Computed values

- InZnAgSe3 [Cm, #8]: G₀W₀@r²SCAN, with spin-orbit coupling where it matters, averaged at 300 K, over all directions mean electron mass by G0W0 0.11 mₑ